Simulation summary

| compound | symmetry | theory | result |
|---|---|---|---|
| monoclinic KGaH$_3$BP$_2$O$_{10}$ | C2/c | r²SCAN + spin-orbit coupling | spin splitting ΔE$_{VB}$ 0.00 meV; spin-splitting coefficient α$_{VB}$ 0.00 eV Å; magnitude of the conduction-band spin splitting 0.00 meV; k-linear conduction-band spin-splitting coefficient 0.00 eV Å |
| RhPBr2 | P3m1 | r²SCAN + spin-orbit coupling | spin splitting ΔE$_{VB}$ 0.00 meV; magnitude of the conduction-band spin splitting 61 meV |